Calculated properties

According to HSE06, Ge2NiH6 (P-3m1) has a calculated VBM–CBM gap of 0.00 eV. At the M06-SX level, CsInCl2 (R-3m) shows a calculated VBM–CBM gap of 3.59 eV. At the HSE06 level, α-BeO (+1.8% [11-20]/[0001] shear strain) shows a calculated VBM–CBM gap of 9.50 eV. In the lab, unstrained BeO (P63mc) shows a band gap of 10.6 eV. At the r²SCANh level, B3P2Sb (Imm2) (at 6 GPa) shows a calculated VBM–CBM gap of 1.16 eV.